Task: estimate the DFT (PBE) result for SrCaPbTiO6 in I-4 (biaxially strained by -2.25% in the (001) plane).
Answer: calculated smallest direct gap 1.796 eV

Task: estimate the DFT (PBEsol) result for CsAuBr2Cl in Cm (biaxially strained by -1% in the (100) plane) (remark: doubtful: the gap is so narrow that the bands may be inverted).
Answer: hole mass (harmonic mean over directions) 0.088 m_e